First-principles data

DFT (r2SCAN) run on tungstia(100) slab (space group P2) finished: surface energy = 0.6 J/m2
DFT (r2SCAN) run on CaPr2YZn2(102) slab (space group P2_1/m) finished: surface energy = 1.0 J/m2
DFT (r2SCAN) run on Sc4GaO(021) slab (space group Cmcm) finished: surface energy = 1.2 J/m2
DFT (r2SCAN) run on CaFeCoB6(130) slab (space group Imm2) finished: surface energy = 2.1 J/m2
r2SCAN+U run on Sr5Cu2O8(112) slab (space group I4/mmm) finished: surface energy = 1.1 J/m2
DFT (r2SCAN) run on CaRhIr(101) slab (space group Imma) finished: surface energy = 1.7 J/m2
DFT (r2SCAN) run on ordered Cu2Te2.5Se0.5(010) slab (space group Pmmn) finished: surface energy = 0.2 J/m2
r2SCAN+rVV10 run on CuAsTeSe(100) slab (space group C2/m) finished: surface energy = 0.1 J/m2
r2SCAN+U run on MgNi3O4 (space group Pm-3m), (100) surface finished: surface energy = 1.1 J/m2
r2SCAN+rVV10 run on HgAsP(01-15) slab (space group R3m) (remark: may be polar) finished: surface energy = 0.5 J/m2
DFT (r2SCAN) run on ZnAl2SiN4(100) slab (space group Pmc2_1) finished: surface energy = 2.4 J/m2
DFT (r2SCAN) run on ZnGaSnAs3(301) slab (space group C222_1) finished: surface energy = 0.7 J/m2